DFT results

Q: What does GW (G₀W₀@PBE) give for trigonal ZnPbSeTe in P3m1, trigonal?
A: The theoretical smallest direct gap is 1.993 eV.